{"compound": "AgHgPSe4", "space_group": "#7", "method": "DD-RSH-CAM", "calculated smallest direct gap [eV]": 2.086}
{"compound": "Mn2Hg2STe3", "space_group": "R3m", "method": "MACE-MPA-0 (machine-learned potential)", "Voigt–Reuss–Hill shear modulus [GPa]": 11.54, "aggregate Young's modulus Y (VRH) [GPa]": 31.54, "C11 [GPa]": 60.95, "C12 [GPa]": 33.95, "C13 [GPa]": 26.73, "C33 [GPa]": 58.43}
{"compound": "Sb6O8S", "space_group": "R-3", "method": "optPBE-vdW", "electron effective mass m* [m_0]": 0.70}
{"compound": "Mo2WH3", "space_group": "Cmcm", "method": "r2SCAN+SOC", "electronic DOS in a window of about ±0.4 eV centered on the Fermi energy [states/eV per atom]": 0.409, "E_mix (ref. WH and MoH, both P63/mmc) [meV atom⁻¹]": 1.148}